Simulation summary

## InIrCo₃Fe₃ (#47)
DFT-r2SCAN results
remark: doubtful: it includes the strain energy of another functional's geometry
mixing enthalpy with respect to Pmmm Fe₃Ir₄In and Pmmm Fe₃Co₄In: -22.48 meV/atom

## InIr₂Co₂Fe₃ (#47)
DFT-PBE results
remark: doubtful: it includes the strain energy of another functional's geometry
mixing enthalpy with respect to Pmmm Fe₃Ir₄In and Pmmm Fe₃Co₄In: -12.19 meV/atom